Simulation summary

formula; space group; case; method; remark; result
organosilica glass (SiCOH) with Si:CH3 = 3:1 (model composition Si₃₀C₁₀O₅₅H₃₀); -; reaction Si-O + H2 → Si-H + H-O of one molecule with one Si-O bond, transition state for attack on a representative 1.61 Å Si–O bond, attacked Si coordinated by 4 O, leaving O by 2 Si at 132° to that bond; r2SCAN+rVV10; the glass is a bond-switching model; "imaginary wavenumber with the rest of the glass held still 920 cm-1; distance from the attacked Si to the leaving O 1.83 Å; distance from the attacked Si to the molecule's attacking H 1.63 Å; distance from the molecule's attacking H to the transferred H 1.20 Å; distance from the leaving O to the transferred H 1.10 Å"
(101̄0)-cut slab of B4 (wurtzite, P63mc) GaN with 6 cationic layers and vacuum on both sides; -; 2×1 slab, coverage of 2 H₂O per 33 Å² on each face; r2SCAN+rVV10; not checked against measurements; "spacing between cation layers 1 and 2 (counted from the surface, mean of both faces) 2.763 Å; spacing between cation layers 2 and 3 (counted from the surface, mean of both faces) 2.756 Å; spacing between cation layers 3 and 4 (counted from the surface, mean of both faces) 2.756 Å"
amorphous multicomponent oxide with In, Ga and Zn cations in a mole ratio of 5:1:3; -; "O atom (bonded to 3 In and 1 Zn; 3.56 Å from the defect) at interstitial H (charge +1; as a hydroxyl; nearest metals In at 2.5 Å, In at 2.5 Å, In at 3.0 Å, In at 3.0 Å and In at 3.0 Å)"; r2SCAN meta-GGA; "such values missed their lab check; a learned potential made the glass"; "quadrupole coupling C_Q of ¹⁷O 2.67 MHz; field-gradient asymmetry η 0.14"
Zn/Mo co-substituted wurtzite GaN with cation-site fractions of 6.25% Zn and 2.08% Mo; -; σ = 0, single SQS configuration, Ga₄₄Zn₃MoN₄₈; r2SCAN+rVV10; -; "effective coordination number of N 3.9; mean bond length of N 1.946 Å"
AlCl₃-adsorbed hydroxylated m-HfO₂ (1̄11) surface, 2.3 bridging and 2.3 terminal OH groups/nm²; -; molecularly adsorbed at 0.76 per nm²; r2SCAN+rVV10; -; "deformation energy of the surface 1.54 eV; deformation energy of the adsorbate 1.92 eV; interaction energy of the deformed adsorbate and surface -6.88 eV; nonlocal dispersion term of the adsorption energy -0.43 eV; zero-point energy change on adsorption 0.05 eV; highest harmonic wavenumber of the adsorbate 660 cm-1"
amorphous multicomponent oxide with In, Ga and Zn cations in a mole ratio of 1:3:6; -; "O atom (bonded to 1 Ga and 3 Zn; 2.79 Å from the defect) at an O vacancy holding two H (charge +2; as one H on metal and a hydroxyl; the missing O was bonded to 1 Ga and 3 Zn; nearest metals Ga at 1.7 Å, Zn at 2.0 Å, Zn at 2.1 Å, Zn at 2.4 Å and Ga at 3.3 Å)"; r2SCAN meta-GGA; "such values missed their lab check; a learned potential made the glass; includes a lasting rearrangement of the glass"; "quadrupole coupling C_Q of ¹⁷O -2.26 MHz; field-gradient asymmetry η 0.18"
isolated neutral Ba–Pb atom pair; -; head-on approach along the lowest potential curve found, at the stated c.m. energy; scalar-relativistic CCSD(T); "not checked against measurements; lacks spin-orbit coupling, which matters here"; "distance of closest approach (at 1 eV) 2.507 Å; distance of closest approach (at 3 eV) 2.276 Å; distance of closest approach (at 10 eV) 1.986 Å; distance of closest approach (at 30 eV) 1.684 Å; distance of closest approach (at 100 eV) 1.345 Å"
Nb; Im-3m; free-standing 0.48 nm thick (111) film, 5 atomic layers, 300 K, current along [10-1]; r2SCAN meta-GGA; not checked against measurements; "ballistic conductance per width 3.95 G₀/nm; ballistic conductance per cross-sectional area 0.639 ×10¹⁵ S/m²; ratio to the bulk's ballistic conductance per area 0.346; ratio to the bulk's conductivity (at the same constant relaxation time) 0.202"
dissociation of adsorbed Al(CH₃CH(CH₂)CH₃)(Cp) into adsorbed Al(Cp) and CH₃CH(CH₂)CH₃ fragments on the Al/Sc-terminated Al₃Sc(111) surface; -; -; r2SCAN+rVV10//rev-vdW-DF2; the same calculation in rev-vdW-DF2 missed its lab check; activation barrier from the adsorbed reactant 0.65 eV
the gas-phase dissociation RuCl3(NH2) → RuCl3 + NH2; -; -; B2GP-PLYP-D3(BJ)//ωB97X-D3(BJ); not checked against measurements; bond dissociation energy at 0 K 2.68 eV
reaction Ir(EtCp)(cod)* → Ir(cyclo[CCH2CH2CHCHCH2CH2CH])(EtCp)* + H* on Ir(111) precovered with 3.7 NH per nm²; -; 1.61 nm² cell, cod: 1,5-cyclooctadiene; harmonic transition-state theory on optB88-vdW//rev-vdW-DF2; "the same calculation in rev-vdW-DF2 missed its lab check on clean surfaces' barriers; the search may have missed a lower arrangement of the layer; any barrier to entering the layer is left out; may be too fast, as any rise to the separated fragments isn't counted"; log10 of the reaction probability per collision from the gas (300 °C, if the layer doesn't block it) 0.0
dried amorphous SiO₂ surface with strained, exposed Si and a free OH density of 1.4 nm⁻²; -; "O atom (in C5HF6O2; bonded to C, and to Si of the surface) of reacted hexafluoroacetylacetone (enol) (split into C5HF6O2 (on Si) and H (on O)), 0.69 nm⁻² coverage"; PBEsol ΔSCF on r2SCAN+rVV10 geometries; "not checked against measurements; one small patch, and a learned potential made the glass; the surface is metastable, as it has a lower form; other products may be lower"; core-level O 1s binding-energy shift (relative to O bonded to C in gaseous Hhfac) 0.46 eV